Simulation summary

compound  space group  functional  volume [Å³/atom]
Sn4SbTe2Se  P2/m  r2SCAN+rVV10  29.4
V$_2$MoCo$_9$  #160  r2SCAN  11.0
Ba$_{12}$Sr$_3$In  #123  r2SCAN  59.5
Y$_2$ZrO$_5$  #62  r2SCAN  11.8
Pd$_8$AgBi$_2$  #12  r2SCAN  17.1
Cs4NpO5  I4/m  r2SCAN+rVV10  24.5
La2IrPdC  P4/mmm  r2SCAN  21.8
CaLaPtGe$_2$  #12  r2SCAN  23.7
Fr$_2$SnPo$_3$  #12  r2SCAN+rVV10  49.2
RbHg$_2$BSe$_4$  #23  r2SCAN+rVV10  26.6
Ni$_2$RuPt$_3$  #65  r2SCAN  13.6
SrFeAl3  Pm-3m  r2SCAN  19.8
BaAsS$_3$  #14  r2SCAN+rVV10  27.2
Fr$_2$Zn$_3$I$_8$  #8  r2SCAN+rVV10  40.8
Ac$_2$RhBr  #166  r2SCAN+rVV10  32.8
Cr(SeO$_3$)F  #2  r2SCAN+U  12.3
NiHfTeO$_6$  #163  r2SCAN+U  11.7
Y5CSe4  I4/mmm  r2SCAN  22.7
Mn24Fe5  Fmm2  r2SCAN  13.7
pyrochlore Yb$_2$Ru$_2$O$_7$  -  r2SCAN  11.7
FrK$_2$Ho(PO$_4$)$_2$  #164  r2SCAN  15.9
Ni$_2$ZnAs  #14  r2SCAN  13.2
SrPd$_2$Sb  #33  r2SCAN  22.3
LaAl5  P6/mmm  r2SCAN  20.0
TiCo$_6$Zn$_5$  #10  r2SCAN  12.2
Ac$_2$MnSnO$_6$  #12  r2SCAN+U  14.1
LiY$_5$S$_8$  #82  r2SCAN  20.5
Ca$_3$Fe$_2$Mo$_2$O$_{12}$  #1  r2SCAN+U  11.8
ScPd$_3$Ga$_2$  #194  r2SCAN  15.9
PbBiO$_2$I  #63  r2SCAN  22.9
Cs$_2$PdBr$_3$F  #38  r2SCAN+rVV10  34.1
K2CN2  C2/m  r2SCAN  17.9